{"formula": "copper gallium sulfide", "sg": "R-3m", "xc": "SCAN", "CBM effective mass [m_e]": 0.31, "experiment": "CuGaS2 (I-42d): electron mass = 0.13 m_e (phase-shift-difference)"}
{"formula": "BeHgMgS3", "sg": "Imm2", "xc": "LDA", "CBM effective mass [m_e]": 0.20}
{"formula": "AgS2Y", "sg": "P212121", "xc": "PBEsol", "CBM effective mass [m_e]": 0.66}
{"formula": "GeLa2O9Ti2", "sg": "C2/m", "xc": "r2SCAN", "remark": "doubtful", "CBM effective mass [m_e]": 2.40}
{"formula": "CaCdHf2O6", "sg": "Imm2", "xc": "r2SCAN", "CBM effective mass [m_e]": 0.47}
{"formula": "AlCdInS4", "sg": "I-4", "xc": "PBEsol", "CBM effective mass [m_e]": 0.25}
{"formula": "FrMnBr2Cl", "sg": "Cmcm", "xc": "PBEsol", "remark": "not the ground state", "CBM effective mass [m_e]": 1.47}
{"formula": "InKO2", "sg": "P63/mmc", "xc": "N12", "CBM effective mass [m_e]": 0.33}
{"formula": "RbScGeBr6", "sg": "P312", "xc": "mBEEF", "remark": "doubtful", "CBM effective mass [m_e]": 7.19}
{"formula": "Mg2AgInSe4", "sg": "I-42m", "xc": "optB86b-vdW", "CBM effective mass [m_e]": 0.13}
{"formula": "H3I3Se3TiZr2", "sg": "Cm", "xc": "r²SCAN+rVV10", "CBM effective mass [m_e]": 1.01}
{"formula": "KGaGeS4", "sg": "I-4", "xc": "vdW-DF2", "CBM effective mass [m_e]": 0.46}
{"formula": "AlCsTe2", "sg": "C2", "xc": "LDA", "CBM effective mass [m_e]": 0.81}
{"formula": "GaAl2P2As", "sg": "I-4m2", "xc": "rSCAN", "remark": "doubtful", "CBM effective mass [m_e]": 0.34}
{"formula": "Pb5S6Zn", "sg": "P-3m1", "xc": "r2SCAN", "CBM effective mass [m_e]": 0.28}
{"formula": "Ga2S3SeTl2", "sg": "Cm", "xc": "rVV10", "CBM effective mass [m_e]": 0.21}